Computed values

wurtzite ZnO
functional: rigid-ion Morse (force field)
bulk modulus B: 151 GPa
measured: bulk modulus = 144.7 GPa (optical interferometry)

Cs3RbSn4Bi4 [Cm]
functional: DFT (PBEsol)
formation enthalpy: -0.3 eV atom⁻¹

1T-PdSe2
functional: optB88-vdW
bulk modulus B: 55 GPa

Nb2IrPtSi2 [Pmc21], 1/1 SL
functional: PET-OMat-S (machine-learned potential)
V/N: 15 Å³/atom